V2CoSi2 (space group #127) / SevenNet-0 (machine-learned potential) / lowest ω_opt(Γ) (< 0 if imaginary): 115.4 cm⁻¹
C20H18 (space group #5) / rVV10 / lowest ω_opt(Γ) (< 0 if imaginary): 41.29 cm⁻¹
In4Al2SbPAs4 (space group #8) / MACE-MPA-0 (machine-learned potential) / lowest ω_opt(Γ) (< 0 if imaginary): 49.54 cm⁻¹
Mn2V6Hf (space group #12) / PBEsol / lowest ω_opt(Γ) (< 0 if imaginary): 79.55 cm⁻¹
GaRhZr (space group #62) / HSE06 / lowest ω_opt(Γ) (< 0 if imaginary): 85.00 cm⁻¹
SbAl4BAs6 (space group #156) / PET-MAD-S 1.6 (machine-learned potential) / lowest ω_opt(Γ) (< 0 if imaginary): 23.80 cm⁻¹
PbFI, isolated sheet, in-plane uniaxial ε = +2%, ⊥ shortest lattice translation, other dimensions kept constant / PBEsol / lowest ω_opt(Γ) (< 0 if imaginary): 35.80 cm⁻¹
InNa3Cl6 (space group #148) / PBEsol / lowest ω_opt(Γ) (< 0 if imaginary): 74.71 cm⁻¹ / average electronic part of the relative permittivity: 2.808 / isotropically averaged refractive index n(λ → ∞): 1.676 / optical birefringence (extraordinary minus ordinary): 0.046
Mo2VTi2 (space group #166) / PBEsol / lowest ω_opt(Γ) (< 0 if imaginary): 180.4 cm⁻¹
SrCo2SiGe (space group I4mm) / PBEsol / lowest ω_opt(Γ) (< 0 if imaginary): 152.8 cm⁻¹
Sr6Al2O (space group Fm-3m) / MACE-MPA-0 (machine-learned potential) / lowest ω_opt(Γ) (< 0 if imaginary): -28.45 cm⁻¹
Al2Ga3P4Sb (space group #44) / GFN1-xTB (tight binding) / lowest ω_opt(Γ) (< 0 if imaginary): 24.99 cm⁻¹
C8H7BrS2 (space group #2) / rVV10 / lowest ω_opt(Γ) (< 0 if imaginary): 27.16 cm⁻¹
CaPdCu (space group Imma) / PBEsol / lowest ω_opt(Γ) (< 0 if imaginary): 99.64 cm⁻¹
ZrSi4C5 (space group R3m) / PBEsol / lowest ω_opt(Γ) (< 0 if imaginary): 33.74 cm⁻¹
Ga2Ca5P4 (space group #64) / PET-OMat-S (machine-learned potential) / lowest ω_opt(Γ) (< 0 if imaginary): -25.46 cm⁻¹
Ni3CoFe (space group #63) / PET-OMat-S (machine-learned potential) / lowest ω_opt(Γ) (< 0 if imaginary): 129.6 cm⁻¹
Al5CuNi2 (space group #44) / SevenNet-l3i5 (machine-learned potential) / lowest ω_opt(Γ) (< 0 if imaginary): 73.02 cm⁻¹
Hf2Li4Se5S (space group #6) / PET-OMat-S (machine-learned potential) / lowest ω_opt(Γ) (< 0 if imaginary): 39.58 cm⁻¹
PtMoNb2 (space group #123) / PET-MAD-S 1.6 (machine-learned potential) / lowest ω_opt(Γ) (< 0 if imaginary): 98.24 cm⁻¹
Cd5Hg2S7 (space group #119) / Stillinger-Weber (force field) / lowest ω_opt(Γ) (< 0 if imaginary): 42.08 cm⁻¹
Ag4Pt3Sr2 (space group #69) / MACE-MPA-0 (machine-learned potential) / lowest ω_opt(Γ) (< 0 if imaginary): 30.80 cm⁻¹
H-type La2Si2O7 (space group #2), +1.5% [010] uniaxial strain, lateral dimensions fixed / PBEsol / lowest ω_opt(Γ) (< 0 if imaginary): 45.66 cm⁻¹ / average electronic part of the relative permittivity: 3.736 / isotropically averaged refractive index n(λ → ∞): 1.933 [experimental value: unstrained La2Si2O7 (phase not stated): refractive index = 1.762 (at 589 nm, greatest principal value)]
Al2InSb3 (space group #44), +1.5% [010]/[100] shear strain / LDA / lowest ω_opt(Γ) (< 0 if imaginary): 49.97 cm⁻¹
CuNi6Ge (space group #187) / MACE-MPA-0 (machine-learned potential) / lowest ω_opt(Γ) (< 0 if imaginary): 88.49 cm⁻¹
Zn12FeMn3 (space group #229) / MACE-MPA-0 (machine-learned potential) / lowest ω_opt(Γ) (< 0 if imaginary): 98.95 cm⁻¹
CdPbBiSb (space group I212121) / PET-OMat-S (machine-learned potential) / lowest ω_opt(Γ) (< 0 if imaginary): 21.39 cm⁻¹
TaZrK2S6 (space group #225) / PBEsol / lowest ω_opt(Γ) (< 0 if imaginary): -57.49 cm⁻¹
USi2 (space group #191) / PET-OMat-S (machine-learned potential) (remark: doubtful: it relaxed to a cell whose proportions differ from the given one's by over 8%) / lowest ω_opt(Γ) (< 0 if imaginary): 216.1 cm⁻¹
LuFeNO (space group P4/mmm) / HSEsol / lowest ω_opt(Γ) (< 0 if imaginary): 55.70 cm⁻¹
AlCo7Nb3Ti (space group #160) / PET-OMat-S (machine-learned potential) / lowest ω_opt(Γ) (< 0 if imaginary): 20.48 cm⁻¹
CdPb4S2Se3 (space group #166) / PBEsol / lowest ω_opt(Γ) (< 0 if imaginary): 35.05 cm⁻¹